| crystal | symmetry | case | theory | remark | result |
|---|---|---|---|---|---|
| electron-impact ion-pair formation from gas-phase Al(SH)2 yielding Al(SH)⁺ and SH⁻ | - | - | CCSD(T)//ωB97X-D3(BJ) | not checked against measurements | thermochemical threshold Eth(0 K) 8.59 eV |
| model SiOCH: methylated a-SiO2, 2.8 Si-CH3 nm⁻², 1.4 OH nm⁻² | - | reaction O-H* + Ta(NMe2)5 → O-Ta(NMe2)4* + HNMe2 (Ta(NMe2)5 = pentakis(dimethylamido)tantalum), 1.45 nm² periodic slab, gas held at 10 Pa | transition-state theory on r²SCAN+rVV10 | this method missed its lab check on sticking probabilities; one patch of a glass that a learned potential made; the slab may have a lower form | log10 kr (reverse reaction, kr in s⁻¹) at 250 °C 8.3; log10 of the reactive sticking coefficient at 250 °C 0.0 |
| dissociative (e,2e) reaction of gas-phase MoH(CO)3 leading to neutral Mo(CO)3 and the H⁺ ion | - | - | PBE0-D3(BJ)//ωB97X-D3(BJ) | not checked against measurements | thermochemical threshold Eth(0 K) 15.29 eV |
| amorphous Al2O3 with 7.2 F per nm² | - | MoO2Cl2 adsorbed on a full inhibitor layer of aniline (bound by aniline → aniline*; 0.9 per nm²), 1.11 nm² cell, gas at 10 Pa | transition-state theory on optB88-vdW//r²SCAN+rVV10 | not checked against measurements; one patch of a glass that a learned potential made; the slab has a lower form; with estimated vibrations | log10 of the equilibrium fractional coverage of the molecular (non-dissociated) precursor state at 400 °C, ignoring its reactions -6.3 |
| single Ti atom on suspended single-layer 1H-TaS2 with one V_S in the top face | - | landing site when arriving from above | rev-vdW-DF2 | - | Bader charge of Ti 1.33 e; Hirshfeld magnetic moment of Ti 0.00 Bohr magnetons; total magnetisation 0 Bohr magnetons; nearest-neighbor Ti–S distance 2.25 Å; nearest-neighbor Ti–Ta distance 2.94 Å |
| reaction Ru(chd)(CO)3* → Ru(CO)3* + chd* on Ru(0001) precovered with 10.1 H per nm² | - | 1.59 nm² cell, chd: 1,3-cyclohexadiene | optB88-vdW//rev-vdW-DF2 | the same calculation in rev-vdW-DF2 missed its lab check on clean surfaces' barriers; the barrier may be too high, as the path starts above the reactants' lowest state; the search may have missed a lower arrangement of the layer; only an estimate, as no saddle converged; the clean surface's value is doubtful | ΔΔE_TS (covered − clean, each vs. gas phase) 0.59 eV |
| HF-promoted Si–N hydrolysis of the silicon nitride model cluster Si(OH)3-NHSiH3 in water | - | 3 added explicit waters, c(etchant) = 1 mol/L, along the associative path | ωB97M-V/SMD//B3LYP-D4 | this method missed its lab check | electronic complexation energy (reactant complex minus separated reactants) -43.0 kJ mol⁻¹; electronic energy of the Si–O bond-forming first transition state with respect to the separated reactants -26.9 kJ mol⁻¹; Eel(adduct intermediate) − Eel(separated reactants) -50.2 kJ mol⁻¹; electronic energy ΔEel of the second TS (H transfer with rupture of the Si–N bond) referenced to the infinitely separated reactants -35.1 kJ mol⁻¹; E_elec(PC) rel. to isolated reactants -97.9 kJ mol⁻¹ |
| the gas-phase dissociative electron attachment e⁻ + HfCl3(OH) → HfCl2(OH) + Cl⁻ | - | - | ωB97M-V//ωB97X-D3(BJ) | not checked against measurements | thermochemical threshold Eth(0 K) 1.70 eV |
| RuLaSi3 | I4mm | after r2SCAN structural relaxation | r²SCAN + Boltzmann transport with a constant mean free path | this method missed its lab check; the bands' parts of the mean Hall coefficient nearly cancel, so unequal scattering could change even its sign | effective carrier density derived from the magnitude of the averaged Hall coefficient at 295 K 4.78 ×10²² cm⁻³; μH/λ at 295 K (mean free path λ in nm) 0.770 cm²/Vs |
| C at the Σ7 (111) twist grain boundary in fcc Cu | - | one solute atom per 1.16 nm² | r2SCAN | only its sign was checked against measurements | free-surface minus interface segregation energy per solute atom (Rice-Wang, negative = embrittling), with the solute at its as-cleaved surface site 0.73 eV; change in work of separation per unit area (solute left in its as-cleaved position) 0.10 J/m^2 |
| clean (100)-oriented TiN surface | - | bis(ethylbenzene)molybdenum adsorbed on a full inhibitor layer of bis(dimethylamino)dimethylsilane (bound by SiMe2(NMe2)2 → SiC4H12N* + C2H6N*; 1.1 per nm²), less one molecule per cell,, in-plane cell area 1.78 nm² | transition-state theory on rev-vdW-DF2//r²SCAN+rVV10 | not checked against measurements; a structure isn't fully relaxed; with estimated vibrations | Arrhenius activation energy of molecular desorption at 250 °C 0.71 eV; common logarithm of k_des in s⁻¹ for the molecularly adsorbed species leaving intact at 150 °C 10.3; common logarithm of k_des in s⁻¹ for the molecularly adsorbed species leaving intact at 250 °C 11.9; common logarithm of k_des in s⁻¹ for the molecularly adsorbed species leaving intact at 350 °C 13.0 |
| CH3NCCH2(ads) → CH3NCCH(ads) + H(ads) on Al-terminated RuAl(100) | - | - | harmonic transition-state theory on RPBE//rev-vdW-DF2 | - | log10 kf(200 °C) in s⁻¹ -2.7; log10 kf(300 °C) in s⁻¹ 0.2; log10 kf(400 °C) in s⁻¹ 2.2; lg(k_rev/s⁻¹) at 300 °C, site-normalised, unit coverages 5.3; log10 γ at 300 °C, γ = reaction probability per gas-surface collision -5.0 |
| gas-phase abstraction Ru(CH2CHCHCH2)(PhEt) + Cl → Ru(cyclo[C(CHCH3)CHCHCHCHCH])(CH2CHCHCH2) + HCl | - | PhEt: ethylbenzene | PBE0-D3(BJ)//ωB97X-D3(BJ) | the same calculation in ωB97M-V missed its lab check on transition metals' reaction enthalpies | enthalpy change of the reaction at 298 K -65.0 kJ mol⁻¹ |
| HfN | Fm-3m | vacancy-assisted Au migration, on the Hf sublattice, in a pair with one Hf vacancy | optB86b-vdW on r²SCAN geometries | not checked against measurements; activation energies built on it missed their lab check | barrier to long-range 3D migration 4.09 eV; energy of the highest solute–vacancy exchange transition state above the lowest-energy solute–vacancy pair 4.09 eV |
| zinc-blende BP | F-43m | vacancy on P's site, charge +1, no free-carrier scattering, 1e20 defects/cm³ | HSE06 (partly with r²SCAN force constants) + T-matrix and Boltzmann transport | the same calculation in r2SCAN missed its lab check on dopants that give free carriers; from a small supercell, whose images affect the defect strongly; a lower structure may have been missed; this charge state may not be the stable one | suppression of the phonon thermal conductivity at 300 K 72 %; extra thermal resistivity at T = 300 K 4.7 m K/kW |
| pair of neutral He and Zr atoms in vacuum | - | head-on impact, CM-frame energies, lowest electronic state obtained | scalar-relativistic ωB97M-V | not checked against measurements | internuclear separation at closest approach for E = 1 eV 1.705 Å; internuclear separation at closest approach for E = 3 eV 1.447 Å; internuclear separation at closest approach for E = 10 eV 1.175 Å; internuclear separation at closest approach for E = 30 eV 0.912 Å; internuclear separation at closest approach for E = 100 eV 0.641 Å; internuclear separation at closest approach for E = 300 eV 0.4411 Å |
| Hf0.5Zr0.5O2:Si (6.25 cat%) in the monoclinic P21/c phase | - | Hf15Zr15Si2O64 SQS supercell, one configuration, matched to the polar phase's (001) plane at 0% biaxial strain, own lowest-energy orientation | HSE06 on r²SCAN+rVV10 geometries | not checked against measurements; the monoclinic phase is strongly distorted | computed bandgap (counting any defect levels) 5.63 eV |
| B in-diffusion at Ni/Si-terminated NiSi(111) | - | axes b < a < c, 1.3 B atoms/nm², from its most stable site on the surface to that up to 2.15 Å deep | r²SCAN+rVV10 on rescaled rev-vdW-DF2 geometries | not checked against measurements | overall barrier height excluding zero-point energy 1.06 eV |
| gas-phase dissociation Co(allyl)(CO) → Co(allyl) + CO | - | - | CCSD(T)//ωB97X-D3(BJ) | not checked against measurements | D_0 2.01 eV |
| Mo3Al8 | C2/m | randomly distributed Mo vacancies, Mo-site fraction 22%, overall site fraction 6.1/100 | PBEsol | - | density 4.51 g/cm³; volume change relative to the perfect crystal with the same number of lattice sites (uncertainty at least 0.5 percentage points) -0.8 % |
| ZrO2 | P42/nmc | Ni incorporated on the Zr sublattice (NiZr) | HSE06 | less sure for a partly filled d or f shell; an unsure finite-size correction; the host's gap may be too narrow; this method missed its lab check | ε(4+/6+) − Ev 0.92 eV; Ec − ε(4+/6+) 4.82 eV |
| GeCl4 on mono-Cl-terminated Si(100)-(2×1), both dimer atoms carrying one Cl each | - | not dissociated, surface concentration 0.85E14 cm-2 | r²SCAN+rVV10 | - | surface preparation energy (distortion to the adsorption geometry) 0.00 eV; deformation energy of the adsorbate 0.00 eV; adsorbate-slab interaction energy, excluding deformation energies -0.30 eV; E_ads,nl (nonlocal dispersion part of the adsorption energy) -0.22 eV; ΔE_ZPE on adsorption 0.01 eV; highest harmonic vibrational frequency of the adsorbate 449 1/cm |
| scission of SiICH2CHCH2* into SiCH2CHCH2* and I* on the (100) face of the δ phase of Ni2Si terminated by Ni (axes b < a < c) | - | - | harmonic transition-state theory on optB88-vdW//rev-vdW-DF2 | the same calculation in rev-vdW-DF2 missed its lab check on barriers | log10 kf(200 °C) in s⁻¹ 11.7; log10 kf(300 °C) in s⁻¹ 11.9; log10 kf(400 °C) in s⁻¹ 11.9; lg(k_rev/s⁻¹) at 300 °C, site-normalised, unit coverages 7.2 |
| gas-phase TiO(OH) fragmenting into Ti(OH) and atomic oxygen | - | - | PBE0-D3(BJ)//ωB97X-D3(BJ) | not checked against measurements; a ground state's spin is unsure | D_0 6.67 eV |